DFT results

* ordered SnMnS1.5Te0.5 in Pm: MACE-MPA-0 (machine-learned potential) formation energy -0.37 eV per atom
* Ag10InSn intermetallic in C2/m: MS2 (remark: doubtful: it includes the strain energy of another functional's geometry) formation energy -0.04 eV per atom
* BaO3P in R3m: GGA-PBEsol formation energy -2.33 eV per atom
* ScPt2Ga intermetallic in P6_3/mmc: r²SCAN+D3(BJ)-ATM formation energy -1.12 eV per atom
* nickel gallium silicide (Ni2GaSi) in P6_3/mmc: HSE (remark: doubtful: it includes the strain energy of another functional's geometry) formation energy -0.37 eV per atom
* Hf3Ni2Ga in P4/mmm: BEEF-vdW formation energy -0.40 eV per atom
* potassium indium oxide (KInO2) in R-3m: r²SCAN+D4 formation energy -1.85 eV per atom
* magnesium cadmium tin sulfide (MgCdSnS3) in P3m1: LDA formation energy -0.88 eV per atom
* radium calcium selenide (RaCaSe2) in R-3m: HSE formation energy -2.11 eV per atom
* TiTaNbIr intermetallic in F-43m: RPA@r²SCAN formation energy -0.50 eV per atom
* vanadium carbide (V4C3) in Cmmm: r²SCAN+rVV10 (remark: doubtful: it includes the strain energy of another functional's geometry) formation energy -0.63 eV per atom
* SnHgSe2 in R3m: RPA@r²SCAN formation energy -0.17 eV per atom
* HfAu2Zn intermetallic in P4/mmm: OFR2 formation energy -0.39 eV per atom
* ordered Ga0.8Al0.2As0.4Sb0.6 in Cm: MACE-MPA-0+D3(BJ) (machine-learned potential) formation energy -0.18 eV per atom
* NbW intermetallic in Pmm2: rev-vdW-DF2 (remark: doubtful: it includes the strain energy of another functional's geometry) formation energy 0.11 eV per atom
* GaIn5P2Sb4 in Cm: HSE formation energy -0.23 eV per atom